Computed values

r²SCAN+rVV10 predicts that (benzene)(1,3-cyclohexadiene)ruthenium adsorbed on pristine W(110) (simulation cell cross-section 1.13 nm²) (remark: crowded by its periodic images; the adsorbed molecule has a nearly broken bond) has a shift in the slab cell's dipole moment caused by adsorption (positive end towards vacuum counted as positive) of 0.91 e Å, an adsorption-induced work function change of -1.47 eV, a ZPE correction to E$_{ads}$ of -0.30 eV and an entropy of adsorption in the harmonic approximation at 250 °C and 1 bar of -230 J/(mol K).
r²SCAN+rVV10 predicts that methoxytrimethylsilane adsorbed on model SiOCH: methylated a-SiO$_2$, 2.8 Si-CH$_3$ nm⁻², 1.4 OH nm⁻² (simulation cell cross-section 1.45 nm²) (remark: one patch of a glass that a learned potential made; the slab may have a lower form) has a shift in the slab cell's dipole moment caused by adsorption (positive end towards vacuum counted as positive) of 0.22 e Å, a ZPE correction to E$_{ads}$ of 0.06 eV and an entropy of adsorption in the harmonic approximation at 250 °C and 1 bar of -192 J/(mol K).
r²SCAN+rVV10 predicts that TiI4 adsorbed on amorphous Si3N4 with 4.3 NH2 and 4.3 NH per nm² (1.16 nm² cell) (remark: one patch of a glass that a learned potential made; the slab has a lower form) has a shift in the slab cell's dipole moment caused by adsorption (positive end towards vacuum counted as positive) of -0.96 e Å, a ZPE correction to E$_{ads}$ of 0.02 eV and an entropy of adsorption in the harmonic approximation at 250 °C and 1 bar of -194 J/(mol K).
r²SCAN+rVV10 predicts that H2O adsorbed on a full inhibitor layer of ethanol (bound by EtOH + OH* → C2H5O* + H2O; 5.9 per nm²) on amorphous HfO2 with 6.7 OH per nm² (1.19 nm² cell) (remark: one patch of a glass that a learned potential made; the reference surface relaxed to a lower form) has a shift in the slab cell's dipole moment caused by adsorption (positive end towards vacuum counted as positive) of -0.03 e Å, a ZPE correction to E$_{ads}$ of 0.11 eV and an entropy of adsorption in the harmonic approximation at 250 °C and 1 bar of -154 J/(mol K).